Calculated properties

r2SCAN+rVV10 run on short-circuited TiN(111)/Hf0.5Zr0.5O2(001)/TiN(111) capacitor with a polar Pca2_1 film and N-terminated electrodes, 8 cation planes across the film, ordered alloy, misfit taken up by straining the rock-salt TiN, abrupt single-domain approximation, P measured from cubic fluorite, 1/2 H inserted per terminal cation at the top interface, upward polarization (remark: not checked against measurements; an electrode reconstructed) finished: ratio of the out-of-plane polarization in the middle of the film to that of the bulk = 121 %
r2SCAN+rVV10 run on (111)-oriented polar orthorhombic HfO2 (space group Pca2_1) between short-circuited (0001)-oriented ruthenium electrodes, 6 cation planes thick, hcp Ru strained to fit the film, abrupt single-domain model, polarization counted from cubic fluorite, with 1/2 O added and 1/2 H added for each outermost cation at its top interface, polarized away from the top interface (remark: not checked against measurements) finished: ratio of the out-of-plane polarization in the middle of the film to that of the bulk = 92 %
r2SCAN+rVV10 run on a shorted capacitor of wurtzite Zn0.67Mg0.33O (0001) between Al-ended CoAl(001) electrodes, 8 cation planes thick, ordered alloy with zigzag chains of the rarer cation, CsCl-type CoAl strained to fit the film, single domain (remark: not checked against measurements; an interface reacted; carriers spilled into the film in r2SCAN+rVV10, so barriers and fields reflect a pinned band edge, not the interface) finished: ratio of the out-of-plane polarization in the middle of the film to that of the bulk = 99 %
r2SCAN+rVV10 run on wurtzite Zn0.67Mg0.33O(0001) capacitor with Ru(0001) electrodes under short-circuit boundary conditions, 8 cation monolayers, zigzag-chain minority-cation order, hcp Ru epitaxially strained to the film, abrupt interfaces, single-domain state (remark: not checked against measurements; a band edge is near the Fermi level in r2SCAN+rVV10, so carriers may spill into the film) finished: ratio of the out-of-plane polarization in the middle of the film to that of the bulk = 103 %
r2SCAN+rVV10 run on short-circuited TiN(111)/Al0.67Sc0.33N(0001)/TiN(111) capacitor with a wurtzite film and Ti-terminated electrodes, 8 cation planes thick, zigzag ordering of the rarer cation, rock-salt TiN electrode strained to the film, abrupt single-domain, Pt substituted for all metal of the first electrode plane at the top interface, P oriented away from the top interface (remark: not checked against measurements; the electrode is strained by up to 5.6%; an electrode reconstructed) finished: ratio of the out-of-plane polarization in the middle of the film to that of the bulk = 101 %